## inverse perovskite Ti3InN
PET-OMAD-S (machine-learned potential) results
polycrystalline P-wave velocity: 5.739 km/s
speed of sound (shear waves, polycrystal): 2.703 km/s
Debye temperature (elastic): 373.2 K